HSE run on missing zinc atom with added H near the interface of amorphous HfO2 on amorphous InGaZn4O7, within non-crystalline InGaZn4O7, 2.2 Å from interface no. 1 (remark: one site in one model; the defect moves or rebonds away from this site; includes a wider rearrangement of the stack; a lower state of another sort isn't counted; the passivant doesn't stay bonded at the defect; not checked against measurements) finished: hydrogen binding energy (positive when bound, relative to the free atom) for a charge-conserving reaction at q = +1 = 4.19 eV
HSE06-D3(BJ)//r2SCAN+rVV10 run on amorphous Si2N2O with NH2, OH and NH surface densities of 1.7, 3.4 and 3.4 nm⁻², respectively, etch step (*N)(*O)2Si(NH2) + HF(g) → (*N)(*O)2SiF + NH3(g) (HF replacing NH2, with a neighbouring group of the surface as the proton's relay), site: Si, initial bonds: O 1.63 Å, O 1.64 Å, N 1.71 Å, N 1.72 Å, bond broken: 1.71 Å, cell area: 1.18 nm² (remark: not checked against measurements; one patch of a glass that a learned potential made; one site of one small amorphous model; the surface is metastable, as it has a lower form) finished: energy of adsorption before reaction (negative = favourable) = -0.92 eV
r²SCAN run on amorphous In-Ga-Zn oxide (In:Ga:Zn = 1:3:6), Zn atom (bonded to 4 O; 3.29 Å from the defect) at an O vacancy (charge +2; the missing O was bonded to 2 Ga and 1 Zn; nearest metals Ga at 1.6 Å, Ga at 2.0 Å, Zn at 2.4 Å, Ga at 3.3 Å and Zn at 3.3 Å) (remark: not checked against measurements; a learned potential made the glass; includes a lasting rearrangement of the glass; without the cell's charged background, about 0.2 eV higher per unit of positive charge; with the core hole its sign may differ) finished: initial-state Zn 1s core-level shift (CLS) from the mean Zn binding energy in the defect-free film = 0.17 eV, initial-state Zn 1s core-level binding energy shift relative to the same atom in the defect-free structure = 0.00 eV
rev-vdW-DF2 run on clean gold (111) surface, ordered monolayer of the alkyne C14H26 (R-C≡CH → RCC* + ½ H2, R = dodecyl) (remark: this kind of calculation missed its lab check; without the herringbone reconstruction) finished: packing density with the lowest energy per molecule among 3.92, 4.58 and 5.49 = 5.49 molecules/nm²
r²SCAN run on amorphous indium gallium oxide with an atomic In:Ga ratio of 1:5, Ga atom (bonded to 4 O; 3.68 Å from the defect) at an O vacancy holding one H (charge -1; as H on metal; the missing O was bonded to 1 In and 2 Ga; nearest metals Ga at 1.6 Å, Ga at 2.0 Å, In at 2.2 Å, Ga at 3.3 Å and Ga at 3.3 Å) (remark: such values missed their lab check; a learned potential made the glass; metals trap two of the electrons, and in HSE06 such forms are almost never as stable as charge +1) finished: quadrupole interaction constant C_Q of the ⁷¹Ga nucleus = 21.9 MHz, EFG tensor asymmetry = 0.86
PBEsol ΔSCF on HSE06 geometries run on nitrided SiO2 film on the Si(001) substrate, O atom (bonded to 2 Si at 1.63 to 1.65 Å with an angle of 168°; 2.9 Å from the defect's centre; 1.3 Å into the amorphous SiO2 from the interface) at a regular Si-Si bond with added N (charge 0; spin moment 1 μB; 1.2 Å into the Si from the interface) in a stack (remark: atoms' shifts narrowly missed their lab check; one small model of the interface) finished: ΔE_init(O 1s) relative to the mean binding energy inside defect-free a-SiO2 = 0.18 eV, O 1s CLS, screening part (ref. mean line inside defect-free a-SiO2) = -0.65 eV
r2SCAN+rVV10 run on MgAl2O4 in non-crystalline form, one N2 molecule, at one cell's bottleneck, in a ring of 3 Al, 2 Mg and 5 O atoms, centred 1.63 Å from the nearest atom of the undisturbed glass, closest contact N to O 2.28 Å, at the transition state (remark: a learned potential made the glass; bonds of the glass change; a lower path may be missing) finished: guest harm. vib. freq. (highest, glass fixed) = 2300 cm⁻¹, 2nd highest guest harmonic frequency in the frozen-host approximation = 400 cm⁻¹, 3rd highest guest harmonic frequency in the frozen-host approximation = 360 cm⁻¹, 4th highest harmonic frequency of the guest (host atoms fixed) = 290 cm⁻¹, 5th highest harmonic frequency of the guest (host atoms fixed) = 270 cm⁻¹
r²SCAN run on zinc-blende gallium phosphide, phosphorus-on-gallium antisite defect (P_Ga), net spin moment: 1 μB for charge +1, 0 μB for charge 0 (remark: this method missed its lab check) finished: E(+/0) - E_VBM = 1.01 eV, E_CBM - E(+/0) = 0.83 eV